Simulation summary

| Crystal | Space group | Method | Result |
|---|---|---|---|
| monoclinic Ca₂Fe₂CP₂ | No. 12 | r2SCAN | largest sphere-integrated spin magnetisation 1.56 μB |
| monoclinic Na₃Ac₂UTe₆ | No. 12 | r²SCAN+rVV10 | largest sphere-integrated spin magnetisation 2.81 μB |
| monoclinic V₂Cr₆Mn | No. 12 | r2SCAN | largest sphere-integrated spin magnetisation 2.81 μB |
| CsRuH2Cl8 | C2/m | r²SCAN+rVV10 | largest sphere-integrated spin magnetisation 1.75 μB |
| tetragonal Zr₂FeIr₂CuAl₂ | No. 115 | r2SCAN | largest sphere-integrated spin magnetisation 2.34 μB |
| orthorhombic RbPd₂F₅ | No. 74 | r2SCAN | largest sphere-integrated spin magnetisation 1.36 μB; average spin splitting within 1 eV below the valence band maximum 0.049 eV; splitting between spin-up and spin-down bands averaged over the bottom 1 eV of empty states 0.084 eV; ΔE (lowest non-altermagnetic order minus lowest altermagnetic order) 1.6 meV per magnetic atom |
| orthorhombic Mg₁₄FeAlO₁₆ | No. 47 | r²SCAN+U | largest sphere-integrated spin magnetisation 2.60 μB |
| rhombohedral Hf₂V₃Al | No. 166 | r2SCAN | largest sphere-integrated spin magnetisation 1.20 μB |